First-principles data

Crystal; Symmetry; Case; Method; Remark; Result
EuAg₂GaGe; I4mm, tetragonal; -; r²SCAN; -; "speed of sound (shear waves, polycrystal) 1.982 km/s; θ_D^el 239.9 K"
CaSn₃Se₄; Pm-3m, cubic; -; HSE06; doubtful: the run may have ended in a false, metastable or unconverged electronic or spin state; calculated VBM–CBM gap 0.21 eV
Pt2Mo-type MoNi2; Immm; -; LAK; doubtful: it includes the strain energy of another functional's geometry; ΔE_f 0.08 eV atom⁻¹
IrSbP; P2₁/c, monoclinic; (001) in-plane biaxial strain of -3%; HSE06; -; calculated minimum vertical band gap 1.504 eV